ωB97M-V without VV10//ωB97X-D3(BJ) predicts that gaseous GaMeI2 (name: diiodo(methyl)gallium) (remark: not checked against measurements) has a mean static electronic polarizability ⟨α⟩ of 17.0 Å^3.
HSE predicts that Cl on O's site next to a vacancy of O in monoclinic ZrO2 in P21/c (in the lowest form on its migration path) (remark: a rival form or path lies close; not checked against measurements) has a V_rel (q = +3, EF = VBM) of 9.5 Å^3 and a charge-state +3 relaxation volume, Fermi level pinned to the conduction band edge of 7.7 Å^3.
vdW-DF2 gives SiH4 adsorbed on bare β-Mo2N(001) (coverage 0.69 per nm², intact) (remark: the surface is metastable, as it has a lower form; at best metastable, as a reacted form is lower in r2SCAN+rVV10) a shortest Si(adsorbate)-N(surface) bond length of 1.76 Å.
HSE06 on r2SCAN+rVV10 geometries predicts that B3-type GaN with Lu at 8.33% cation-site occupancy (no applied stress, one SQS realization with cell contents Ga44Lu4N48) (remark: this method missed its lab check) has a theoretical Eg (counting any defect levels) of 3.12 eV.
r²SCAN gives the Rh adatom on CsCl-structured RhAl(210) with Al termination (most stable termination, unreconstructed) (remark: not checked against measurements; uses lower magnetic states in which it wasn't relaxed) a ν0 along [001] from the Vineyard formula of 18 THz and a modulus of the imaginary normal-mode frequency at the saddle-point configuration, jump along [001] of 1.4 THz.
one-shot HSE06 on r2SCAN+rVV10 orbitals and geometries predicts that a freestanding HfO2 membrane with (-101) faces and 8 cation layers, derived from the monoclinic P21/c polymorph (4 H2O adsorbed on each surface per 35 Å² cell) (remark: not checked against measurements; some molecules are loosely bound and turn easily; sensitive to the arrangement of H) has an ionisation energy minus that of the adsorbate-free film (taken from the bulk valence band edge, mean of both sides) of -0.94 eV.
HSE06 on r2SCAN geometries predicts that an In atom (neighbours O at 2.09, 2.17, 2.21 and 2.30 Å; H at 1.80 Å; nearest metal Zn at 3.01 Å; 1.8 Å from the defect) at interstitial H (charge -1; as H on metal; nearest metals In at 1.8 Å, Zn at 2.2 Å, Zn at 2.9 Å, Zn at 2.9 Å and Ga at 3.1 Å) in amorphous mixed oxide of indium, gallium and zinc in the atomic proportions 1:3:2 (remark: such values missed their lab check, which had only other elements; a learned potential made the glass; usually not the lowest form at this charge; includes a lasting rearrangement of the glass) has a nuclear quadrupole interaction constant C_Q(¹¹⁵In) of -333 MHz and an asymmetry parameter η of the electric field gradient tensor of 0.87.
r2SCAN ΔSCF predicts that P substituting for Si adjacent to P substituting for Ge in zinc-blende Si0.5Ge0.5 (an ordered alloy, charge 0, atom: Ge with 1 P at 2.35 Å and 3 Si at 2.37 to 2.42 Å, 2.4 Å from the defect) (remark: such values missed their lab check; one k-point can split like atoms by about 0.3 eV) has a Ge 2p core-level binding energy shift from the defect-free crystal of 0.19 eV, a Ge 2p initial-state CLS vs. defect-free bulk of 0.18 eV and a final-state relaxation contribution to the Ge 2p BE shift from the perfect-lattice value of 0.01 eV.
ωB97M-V//r2SCAN+rVV10 predicts that the reaction Hf(NMe2)4 → Hf(NMe2)3* + NMe2* (dissociative adsorption) on bare hexagonal La2O3(0001) (A = 1.20 nm² per surface cell) (remark: not checked against measurements) has a reactant adsorption energy (negative if bound) of -2.80 eV, an energy of the product relative to the separated reactants of -1.68 eV and an energy change from the separated reactants to the product, at the best site located of -1.90 eV.
r2SCAN with HSE06 band edges gives B substituting for Ge in alpha-quartz GeO2 in #152 (chemical potentials referenced to the elemental phases) (remark: not checked against measurements) a formation energy (EF = Eg/2) of 0.24 eV and a thermodynamically stable charge state at EF = E_VBM + Eg/2 of -1 e.
r²SCAN gives P at the Σ5 (310)[001] symmetric tilt grain boundary in fcc Cu (substituting for Cu, 2.47 solute atoms per nm²) a min. P-Cu interatomic distance, d_min of 2.24 Å, a Bader charge qB of the P impurity of -0.56 e and a segregation-induced normal expansion of the grain boundary, relative to the undecorated boundary of -0.01 Å.
RPBE ΔSCF on r2SCAN+rVV10 geometries predicts that a C atom (bonded to O and 2 C) of intact adsorbed acetone on O(2×1)/Mo(110) with threefold-hollow adsorption at θ_O = 0.5 (areal coverage of 0.89 per square nanometer) (remark: not checked against measurements) has a core-level C 1s binding-energy shift (relative to C bonded to O and 2 C in gaseous acetone, after adding the adsorbate-free surface's work function) of -3.16 eV.
r²SCAN gives an O atom (neighbours Zn at 1.92 Å (which has 4 O), Zn at 1.97 Å (6 O), In at 2.12 Å (5 O), Ga at 2.17 Å (6 O); 2.95 Å from the defect) at an O vacancy (charge 0; the missing O was bonded to 1 In, 1 Ga and 2 Zn; nearest metals Zn at 1.8 Å, Ga at 2.1 Å, In at 2.5 Å, Zn at 2.6 Å and Zn at 2.9 Å) in amorphous mixed oxide of indium, gallium and zinc in the atomic proportions 1:1:2 (remark: not checked against measurements; a learned potential made the glass; with the core hole its sign may differ) an O 1s BE shift (initial state only) vs. mean O BE of the defect-free film of -0.26 eV and an initial-state ΔBE(O 1s) vs. the same atom without the defect of 0.46 eV.
optB88-vdW//rev-vdW-DF2 gives the dissociation of CH3Br* into CH3* and Br* on Si-terminated hexagonal MoSi2(10-11) (remark: not checked against measurements; the surface itself rearranges) a reaction energy with each species adsorbed separately of -1.78 eV.
RPBE on rescaled r2SCAN geometries gives a free-standing 1.56 nm diameter [111] nanowire of RuAl in Pm-3m (74 atoms per repeat, as Al37Ru37) (remark: not checked against measurements) a formation energy per atom relative to the parent bulk crystal at 0 K of 0.484 eV per atom and an excess energy normalized by the nominal surface area at 0 K of 2.22 J/m².
r2SCAN with half a core hole gives an O atom (neighbours Ga at 1.88 Å (which has 4 O), Ga at 1.94 Å (4 O), Zn at 2.18 Å (4 O), In at 2.31 Å (5 O); 2.68 Å from the defect) at an O vacancy (charge +2; the missing O was bonded to 1 In, 2 Ga and 1 Zn; nearest metals In at 2.2 Å, Zn at 2.4 Å, Ga at 2.5 Å, Ga at 2.8 Å and In at 3.1 Å) in melt-quenched amorphous InGaZnO4 (quench rate 3 K/ps) (remark: such values missed their lab check; a learned potential made the glass) an O K-edge XANES onset shift (same atom, with defect minus without) of -0.07 eV and a ΔE_centroid (O K-edge XAS, relative to the same atom without the defect) of -0.04 eV.